Simulation summary

1. ZrTa2NbN4 in P-6m2, neutral H interstitial defect, relative to the pure elements, supercell of 32 atoms: vdW-DF-cx (remark: doubtful: it includes the strain energy of another functional's geometry) defect formation enthalpy ΔHf 0.63 eV
2. Cs2SnBr4I2 in I4/mmm, (100) surface plane, 11.9 Å slab: AM05 (remark: doubtful: it includes the strain energy of another functional's geometry) surface energy σ 0.07 J m⁻²
3. Ir3Si in I4/mcm, (101) surface plane, 4.4 Å slab: r2SCAN+SOC average DOS within approximately ±0.2 eV of the Fermi level 1.021 states/eV per atom
4. Sc4Au3Ge in R-3m, neutral Au vacancy (next to 6 Au and 8 Sc), 32-atom cell: HSE06 average DOS within approximately ±0.4 eV of the Fermi level 0.483 states/eV per atom
5. K2CuVSe4 in Fddd, (100) surface plane, 4.2 Å slab: HSE06 net spin moment 0.25 μ_B/atom
6. ZnTe in P6422, (11-20) surface, 7.1 Å film: r²SCAN electron affinity χ 4.05 eV; vs experiment: ZnTe (zincblende, F-43m): electron affinity = 3.53 eV (300 K)
7. ZrPdSn in Pnma, (010) surface, 6.8 Å film: HSE06 (remark: doubtful: it includes the strain energy of another functional's geometry) surface energy σ 1.59 J m⁻²
8. Co2Ge (dicobalt germanide) in Pnma, (100) surface plane, 7.4 Å slab: PBEsol surface energy σ 1.98 J m⁻²
9. SrZn2Al6 in P4/mmm, K-for-Sr substitution, site fraction 1/4: PBEsol cell length a 4.091 Å, lattice parameter c 9.876 Å, mean distance between the dopant and its 16 nearest neighbours 3.377 Å, relative change in mean atomic volume 0.353 %
10. Ca2IrPd3Sn4 in P-4m2, In-for-Sn substitution (site 1 of 3), site fraction 1/16: HSE06 substitution energy -0.06 eV
11. BaTeI in C2/m, neutral I antisite on the Te site, 30-atom simulation cell: HSE06 theoretical largest gap near EF 1.632 eV, theoretical E_LUMO − E_HOMO 0.000 eV
12. In4P2AsSb in P-4m2, Sn-for-Sb substitution, site fraction 1/4: r²SCAN cell length a 4.296 Å, lattice parameter c 12.42 Å, mean distance between the dopant and its 4 nearest neighbours 2.789 Å, relative change in mean atomic volume 0.091 %
13. CsKZnSn in P21/m, neutral interstitial Sn, relative to the pure elements, supercell of 32 atoms: PET-OMat-S+D3(BJ) (machine-learned potential) defect formation enthalpy ΔHf 0.85 eV
14. ramsdellite titanium(IV) oxide in Pnma, (100) surface plane, 18.8 Å slab: MS2 electron affinity χ 5.09 eV; vs experiment: TiO2 (phase not stated): electron affinity = 4.1 eV
15. VGeSb in P4/nmm, (100) surface, 3.6 Å film: HSE06 ionization potential 4.48 eV
16. Co5Pt7 in Cm, neutral Pt antisite on the Co site (site 3 of 5), 36-atom simulation cell: PBEsol average DOS within approximately ±0.4 eV of the Fermi level 1.097 states/eV per atom, spin polarisation of the electronic states near the Fermi level -37.20 %, net spin magnetisation per cell 31.57 Bohr magnetons, max. atomic spin moment ms 1.897 Bohr magnetons
17. Pb4SSeTe2 in R-3m, neutral Te antisite on the Pb site (next to 3 Se and 3 Te), relative to the pure elements, supercell of 32 atoms: MS-B86bl (remark: doubtful: it includes the strain energy of another functional's geometry) defect formation enthalpy ΔHf 1.92 eV
18. Mn6N in C2/m, neutral vacant N site, 28-atom simulation cell: r²SCAN average DOS within approximately ±0.4 eV of the Fermi level 1.133 states/eV per atom
19. ordered Zr0.2Ti0.8 in C2/m, Sc-for-Ti substitution, site fraction 1/24: HSE06 substitution energy 0.25 eV
20. Sn3S2Se4 in C2/m: rev-vdW-DF2 formation enthalpy -0.39 eV per atom
21. Ti3Ru in P4/mmm, (110) surface plane, 8.6 Å slab: HSE03 average DOS within approximately ±0.2 eV of the Fermi level 0.599 states/eV per atom
22. NbRu2Al in P4/mmm, (110) surface plane, 6.5 Å slab: r²SCAN average DOS within approximately ±0.2 eV of the Fermi level 0.704 states/eV per atom
23. ScZrTe in P4/nmm, (101) surface plane, 10.9 Å slab: PET-OMat-S (machine-learned potential) surface energy σ 1.20 J m⁻²
24. Cs2MoOBr5 in I4mm, (100) surface plane, 7.5 Å slab: PET-OMat-S+D3(BJ) (machine-learned potential) surface energy σ 0.15 J m⁻²